First-principles data

At the rev-vdW-DF2//r2SCAN+rVV10 level, the removal of one surface atom as SiBr4(g) on initially clean, siloxane-terminated α-quartz SiO2(0001) surface after adsorption of 7.0 HBr molecules per nm² (1.44 nm^2 surface supercell) (remark: not checked against measurements; a rebuilt layer, which a real surface needn't reach; an upper bound) shows a lowest removal energy found among the sites, with any ligands supplied by the surface of 5.47 eV. According to r²SCAN, an O atom (bonded to 2 In and 1 Zn; 3.99 Å from the defect) at interstitial H (charge -1; as H on metal; nearest metals Zn at 1.6 Å, Zn at 2.4 Å, Zn at 2.4 Å, Zn at 2.7 Å and Zn at 3.2 Å) in non-crystalline In-Zn oxide of metal composition In:Zn = 1:3 (remark: not checked against measurements; a learned potential made the glass; usually not the lowest form at this charge; includes a lasting rearrangement of the glass; without the cell's charged background, about 0.2 eV higher per unit of positive charge; with the core hole its sign may differ) has an initial-state O 1s core-level binding energy shift relative to the O average in the defect-free film of -0.41 eV and an initial-state contribution to the O 1s binding energy shift, referenced to the same atom with no defect present of -0.09 eV. According to r2SCAN ΔSCF, a Zr–Sr defect pair (Zr_{La}–Sr_{La}) in hexagonal La2O3 (charge 0, atom: O with 1 Zr at 2.07 Å, 2 La at 2.38 Å and 1 Sr at 2.45 Å, 2.1 Å from the defect) (remark: such values missed their lab check) has an O 1s core-level shift relative to the same site in the perfect crystal of 0.31 eV, an O 1s BE shift referenced to the mean over O sites in the pristine host of 0.44 eV, an initial-state contribution to the O 1s core-level shift relative to the same site in the perfect crystal of 0.18 eV and a final-state contribution to the O 1s core-level shift relative to the same site in the perfect crystal of 0.13 eV. At the optB88-vdW on rev-vdW-DF2 geometries level, an ordered monolayer of the phosphonic acid C18H39O3P (R-PO(OH)2 → RPO3* + H2, R = octadecyl) on pristine (111) facet of Ir (remark: not checked against measurements; a thicker slab probably binds a little more strongly; a small difference, which magnifies errors) shows a grafting energy per additional molecule between grafting densities of 3.93 and 4.49 nm⁻² (negative = favourable) of -3.5 eV and a grafting energy per additional molecule between grafting densities of 4.49 and 5.24 nm⁻² (negative = favourable) of -2.2 eV. According to r2SCAN ΔSCF on r2SCAN+rVV10 geometries, a C atom (bonded to N and 2 C; one of 2 alike) of intact adsorbed benzotriazole on clean monoclinic HfO2(-111) slab (areal coverage of 0.76 per square nanometer) (remark: its lab check passed, but had no case like this; at best metastable, as a reacted form is lower) has a BE(C 1s) relative to E_vac of the surface prior to adsorption (single-line experimental calibration) of 291.96 eV. At the transition-state theory with Eckart tunneling on PBE0-D3(BJ)//ωB97X-D3(BJ) level, the gas-phase oxidative addition Rh(hfac)(CO)2 + CH3OH → RhH(CH3O)(hfac)(CO)2 (hfac: hexafluoroacetylacetonate) (remark: the same calculation in ωB97M-V missed its lab check on rates; may be far slower at low pressure) shows a log10 of the high-pressure-limit rate constant (cm³ molecule⁻¹ s⁻¹) at 100 °C of -38.5, a log10 of the high-pressure-limit rate constant (cm³ molecule⁻¹ s⁻¹) at 200 °C of -33.5, a log10 of the high-pressure-limit rate constant (cm³ molecule⁻¹ s⁻¹) at 300 °C of -30.1 and a log10 of the high-pressure-limit rate constant (cm³ molecule⁻¹ s⁻¹) at 400 °C of -27.7. According to HSE06 (relaxed in HSE06) + transition-state theory with r2SCAN prefactors, hydrogen interstitial (H_i) in amorphous SnO2 (number of atoms: 156, sample index: 3) (remark: a learned potential made the glass; the activation energy is too high, to judge by measurements on In-Ga-Zn oxides) has an Arrhenius E_a of defect diffusivity D, charge +1, 100–400 °C of 1.09 eV and an Arrhenius pre-exponential of the diffusivity as log10(D_0 in cm²/s), q = +1, T = 100–400 °C of -2.5. According to HSE06, an Al vacancy near the pseudomorphic Al0.5Ga0.5N/GaN(0001) interface (in Al0.5Ga0.5N, 1.0 Å from interface 2 (GaN (000-1), N face, against Al0.5Ga0.5N), 4 N neighbours) (remark: one site in one model; this method missed its lab check) has a (0/-1) charge transition level above the VBM of GaN of 1.30 eV, a depth of the (0/-1) level below the GaN conduction band minimum of 1.92 eV, a (0/-1) charge transition level above the VBM of Al0.5Ga0.5N of 1.66 eV, a depth of the (0/-1) level below the Al0.5Ga0.5N conduction band minimum of 2.49 eV, a (-1/-2) charge transition level above the VBM of GaN of 1.73 eV and a depth of the (-1/-2) level below the GaN conduction band minimum of 1.48 eV. According to DD-PBE0 on HSE06 geometries, Ca on Al's site next to Mg on Al's site in α-Al2O3 [R-3c] (charge -1, spin 1/2, about C1 symmetry, nucleus: Mg with 6 O at 1.91 to 2.21 Å, part of the defect, 1.99 Å from the atom with the most spin) (remark: the isotropic part lacks core polarization) has an isotropic hyperfine constant a(²⁵Mg) of 3.94 MHz and an axial component b of the ²⁵Mg hyperfine tensor (A_∥ = A_iso + 2b) of 0.14 MHz. According to LDA, polar orthorhombic (Pca21) ZrO2 with Y on 12.5% of the cation sites and W on 6.25% of the cation sites (stress-free, one quasi-random Zr26Y4W2O64 cell, uniform polarization reversal through the tetragonal structure) (remark: the same calculation in r2SCAN+rVV10 missed its lab check; the tetragonal structure is distorted; real films switch at far lower fields) has an E_c,int from the path's maximum slope, forward direction of 11.9 MV/cm and a homogeneous-switching coercive field from the path's steepest slope, backward of 12.0 MV/cm. At the r2SCAN+rVV10 level, a free-standing (111) film of 6 cation layers cut from polar orthorhombic (Pca21) Hf0.5Zr0.5O2 (polar axis c, Hf and Zr in alternate planes, with 1 × (OH⁻ added on the positive face and H⁺ added on the negative face), doped with 2 N for O and 1 O vacancy per 45 Å² cell, dopants in the outermost cation layer at the polarization's positive face) (remark: not checked against measurements; includes a lasting rearrangement of the host; sensitive to the arrangement of H; the k-mesh can miss a band edge) shows an ionisation energy E_I on the P+ side of 6.05 eV, an ionization energy of the negative polar surface of 5.70 eV, an EA (positive polar face) of 2.23 eV, a χ (P⁻ surface) of 1.88 eV and a computed band gap (counting any surface states) of 3.8 eV. At the HSE06 on r2SCAN+rVV10 geometries level, 1L-NbOI2 (NbOI2-type) (+4% strain on the metal-oxygen chain axis, other lattice vector held, relaxed from a polar initial guess) (remark: not checked against measurements) shows a 2D in-plane polarization P_in of 205 pC/m and a cation effective charge over the full polar displacement of 8.0 e. At the ωB97M-V//ωB97X-D3(BJ) level, gaseous TeH(NMe2) (name: (dimethylamido)hydridotellurium) (remark: not checked against measurements; the ion is at best metastable) shows an adiabatic ionization energy of 7.53 eV. At the BEEF-vdW on rev-vdW-DF2 geometries level, an ordered monolayer of the amine C10H6F17N (R-NH2 → RNH2*, R = 1H,1H,2H,2H-perfluorodecyl) on pristine (0001) facet of Re (molecular coverage 3.81 nm⁻², 1 per periodic cell) (remark: this kind of calculation missed its lab check; such changes were mostly too negative) shows a work-function modification Δϕ due to the coating of -1.37 eV. At the harmonic transition-state theory on r2SCAN+rVV10//rev-vdW-DF2 level, the reaction RuCl4* + Si* → RuCl3* + SiCl* on Ru/Si-terminated CsCl-type RuSi(110) precovered with 14.4 Si per nm² (cell cross-section 0.97 nm^2) (remark: the same calculation in rev-vdW-DF2 missed its lab check on clean surfaces' barriers; the surface itself rearranges; an adsorbed state may be short-lived; only an estimate, as no saddle converged) shows a log10 of the forward reaction rate per site in s⁻¹ at unit coverages and 200 °C of -14.6, a log10 of the forward reaction rate per site in s⁻¹ at unit coverages and 300 °C of -9.6 and a log10 of the forward reaction rate per site in s⁻¹ at unit coverages and 400 °C of -6.0. According to collision-limit rate theory on CCSD(T)//ωB97X-D3(BJ), the gas-phase ligand-exchange reaction ScCl3 + In(CH3)3 → Sc(CH3)Cl2 + In(CH3)2Cl (remark: not checked against measurements; no saddle was found, and the real rate may be far lower; the pair may be trapped as a complex) has an upper bound on log10 k_HPL at 100 °C (k in cm³/molecule/s) of -17.1, an upper bound on log10 k_HPL at 200 °C (k in cm³/molecule/s) of -15.3, an upper bound on log10 k_HPL at 300 °C (k in cm³/molecule/s) of -14.1 and an upper bound on log10 k_HPL at 400 °C (k in cm³/molecule/s) of -13.3. According to optB86b-vdW on r2SCAN geometries, Pd substituting for Si in RhSi [Pnma] (element-rich limits at μ_i = μ_i(pure element) or where a vacancy formation energy reaches zero, other compounds neglected) (remark: not checked against measurements) has a Pd impurity formation energy in the Rh-rich limit, referenced to bulk Pd of 1.31 eV and a Pd impurity formation energy in the Si-rich limit, referenced to bulk Pd of 2.88 eV. At the r²SCAN level, diffusion of interstitial Fe in MgO [Fm-3m] (path: the lowest for long-range travel, charge 0) (remark: a rival form or path lies close; the supercell may bias an open shell's anisotropy; a doubtful electronic state; not checked against measurements) shows an energy barrier to migration with the cell volume changed hydrostatically by -1.5% of 0.066 eV, an energy barrier to migration with the cell volume changed hydrostatically by +1.5% of 0.099 eV, an E_m at -2% biaxial (001) in-plane strain, most favourable orientation of 0.150 eV and a migration energy at -1% strain under uniaxial stress along [110], most favorable orientation of 0.093 eV. At the HSE06 level, Al on Si's site next to a vacancy of Si in diamond cubic Si [Fd-3m] (in its lowest form at each charge) (remark: the spin is unsure) shows an algebraically smallest eigenvalue of P_ij, the elastic dipole tensor, in the -1 charge state with E_F at the valence-band edge (positive if the crystal expands) of -23.7 eV, an elastic dipole tensor, middle principal component, q = -1, E_F at VBM, positive if the defect expands the lattice of -6.6 eV and a largest principal value of the elastic dipole tensor in charge state -1 with the Fermi level at the VBM (positive for lattice expansion) of -6.6 eV. At the LDA on r2SCAN+rVV10 geometries level, the short-circuited Ru(0001)/Pca2_1-Hf0.5Zr0.5O2(111)/Ru(0001) heterostructure (6 cation planes thick, ordered alloy, hcp Ru strained to fit the film, abrupt single-domain model, polarization counted from cubic fluorite, with V in place of all the outermost cations and 1/2 O added for each outermost cation at its top interface, polarized toward the top interface) (remark: not checked against measurements; sensitive to spin; the film became distorted at an interface) shows an electric field in the film perpendicular to the interfaces (positive in the polarisation direction) of 5.0 MV/cm. According to r2SCAN on r2SCAN+rVV10 geometries, intact adsorbed Hf(NEtMe)4 on pristine AlN (10-10) facet (areal coverage of 0.59 per square nanometer) (remark: partly dissociated, with a bond stretched by over 18%; at best metastable, as a reacted form is lower) has an adsorption-induced vacuum level shift ΔE_vac (relative to the surface without adsorbate) of -0.93 eV. According to HSE06 ΔSCF on r2SCAN+rVV10 geometries, an F atom (bonded to Mo; one of 3 alike) of intact adsorbed MoF6 on ZnO(10-10) (wurtzite), fluorinated, 11.9 F per square nanometre (areal coverage of 0.75 per square nanometer) (remark: not checked against measurements; the surface is metastable, as it has a lower form; partly dissociated, with a bond stretched by over 18%; at best metastable, as a reacted form is lower; a bond of the surface opens; less sure, as electrons probably drifted into a level that the hole pulls down) has a F 1s XPS chemical shift referenced to the F atom bonded to Mo in the free MoF6 molecule of -1.37 eV. At the r2SCAN with half a core hole level, an O atom (neighbours Ga at 1.87 Å (which has 4 O), In at 2.08 Å (5 O), In at 2.19 Å (6 O); 3.76 Å from the defect) at an O vacancy (charge 0; the missing O was bonded to 2 In, 1 Ga and 1 Zn; nearest metals Zn at 1.5 Å, Ga at 1.6 Å, In at 2.7 Å, In at 2.7 Å and Zn at 3.2 Å) in amorphous In-Ga-Zn oxide (In:Ga:Zn = 2:1:2) (remark: such values missed their lab check; a learned potential made the glass) shows a ΔE_onset (O K-edge XAS, relative to the same atom without the defect) of -0.27 eV and a change in oxygen K-edge X-ray absorption centroid energy from that of the same atom without the defect of 0.07 eV. At the r2SCAN ΔSCF on r2SCAN+rVV10 geometries level, an N atom (bonded to 2 C and W, and to Si of the surface; one of 2 alike) of intact adsorbed W(NtBu)2(NMe2)2 on clean β-Si3N4(0001) slab (areal coverage of 0.67 per square nanometer) (remark: its lab check passed, but had no case like this; the surface is metastable, as it has a lower form; partly dissociated, with a bond stretched by over 18%) shows a BE(N 1s) relative to E_vac of the surface prior to adsorption (single-line experimental calibration) of 404.78 eV, a N 1s CLS relative to the substrate component of 2.14 eV, an initial-state term of ΔE_B(N 1s) relative to the substrate line of 2.30 eV and a core-hole screening contribution to the N 1s BE shift relative to the substrate signal of -0.16 eV.